YPtSb in F-43m was studied in r2SCAN+rVV10, where its energy of formation equals -1.3 eV per atom. Within GGA-PBEsol, Ni$_{2}$Si$_{3}$Zr in I4/mmm, tetragonal is found to have a net moment of 0.0 μB per atom. Within r²SCAN, Ruddlesden–Popper KLaO$_{4}$Ti is found to have a bulk modulus of 103 GPa. A neutral O vacancy in Li3CuO2 in Ibam was studied in r2SCAN with the RPA's correction, where its energy of a vacancy of O with the RPA's correction equals 5.42 eV. Within r²SCAN, bcc sulfur(VI) fluoride in Im$\bar{3}$m, cubic is found to have a net moment of 0.0 μB per atom. ordered Mg$_{0.5}$Hg$_{0.5}$O in R$\bar{3}$m, rhombohedral was studied in HSE06, where its complexity factor of the electrons in HSE06 equals 9.2, its electron mass in HSE06, in the lightest direction equals 0.33 mₑ, its electron mass in HSE06, in the heaviest direction equals 1.48 mₑ, its assured complexity factor of the electrons in HSE06 equals 9.2, its assured density-of-states mass of the electrons in HSE06 equals 1.94 mₑ and its least vertical distance from the electrons' band to the next, near its edge, in HSE06, up to 5 eV equals 3.38 eV. Within r2SCAN+rVV10, AlBr$_{3}$La$_{3}$ in Pm$\bar{3}$m, cubic is found to have a bulk modulus of 45 GPa. Within r2SCAN+U+rVV10, CrTiBr6 in P-31c is found to have a density of 4.32 g/cm³ and an energy above competing phases of 6 meV/atom. Within r²SCAN, the (110) surface of PtCrSbO6 in P42nm is found to have a surface energy of 1.3 J/m². Within r²SCAN, a neutral Ti vacancy defect in Na$_{4}$O$_{12}$Ti$_{5}$ in Cm, monoclinic (Ti-rich) is found to have a defect formation energy of 11.7 eV. A neutral S vacancy defect in GeS$_{4}$Zn$_{2}$ in I$\bar{4}$, tetragonal (S-rich) was studied in r²SCAN, where its defect formation energy equals 2.4 eV. Within r2SCAN+rVV10, the (100) surface of La2SnSe5 in Pbam is found to have a work function of 5.5 eV. Within r²SCAN, the (102) surface of LaAgOSe in P4/nmm is found to have a surface energy of 0.6 J/m². Within r2SCAN+rVV10, LiScTe$_{2}$ in P$\bar{3}$m1, trigonal is found to have a net moment of 0.0 μB per atom. NaPt2Se3 in P63mc was studied in r2SCAN+rVV10, where its bulk modulus equals 42 GPa. Within HSE06, orthorhombic GaLuO$_{3}$ is found to have a calculated least direct gap of 5.74 eV and a calculated band gap with spin-orbit coupling of 5.71 eV.